When Mg on Hf's site next to Ta on Hf's site in monoclinic HfO2 in P21/c (charge -1) is calculated with DFT-r2SCAN, the Bader charge of Hf (one atom 5.1 Å from the defect's centre) is 2.64 e.